Simulation summary

1. diamond cubic Si (Fd-3m), In on Si's site next to interstitial Ni, net spin 1 μB at charge 0 and 0 μB at charge -1, in a metastable form at charge 0: DD-r2SCAN (remark: depends on the cell's size; such barriers missed their lab check, and real ones can be far lower) Marcus barrier height for hole trapping at the defect with charge -1 0.42 eV